HSE06 hybrid DFT gives the C-F pair (C_Si–F_C) in 4H-silicon carbide (4H polytype, charge 0, spin 1/2, on the hexagonal site of Si and the quasi-cubic site of C, about Cs symmetry, nucleus: C with 3 C at 1.57 Å, part of the defect and with the most spin) an isotropic ¹³C hyperfine coupling a of 109 MHz, an axial ¹³C hyperfine coupling b (A∥ = a + 2b) of 63.8 MHz, a net spin on the atom (in its Voronoi cell) of 0.598 electrons, a net s spin on the atom (in its PAW sphere) of 0.027 electrons and a net p spin on the atom (in its PAW sphere) of 0.348 electrons.